Calculated properties

Calculations on the hafnium zirconium carbide HfZr₃C₄ (space group Pm-3m) with PBEsol yield a shear modulus G of 175 GPa and a Young's modulus E of 423 GPa.